DFT results

As substituting for S (site 2 of 3) in wurtzite-stannite Cu2CdGeS4 [Pmn21] (1 in 16) was studied in optPBE-vdW (remark: doubtful: it includes the strain energy of another functional's geometry), where its ΔE$_{sub}$ equals 1.56 eV.

Within r2SCAN, the (0001) Nb$_3$C$_2$ surface [R$\bar{3}$c] (film thickness 15.0 Å) is found to have a density of states within about 0.2 eV of the Fermi energy of 0.449 states/eV per atom.

Zr4Ni7Ge6 [Im-3m] was studied in r2SCAN, where its density of states within about 0.4 eV of the Fermi energy equals 0.758 states/eV per atom.

The Mn$_{\mathrm{V}}$ defect (site 2 of 3) in V$_5$B$_6$ [Cmmm] (1 in every 20 substituted) was studied in r2SCAN, where its lattice parameter a equals 2.963 Å, its lattice parameter b equals 21.13 Å, its cell parameter along the c axis equals 3.027 Å, its mean dopant-site bond length (CN = 7) equals 2.219 Å and its ΔV$_{atom}$/V$_{atom}$ equals -0.167 %.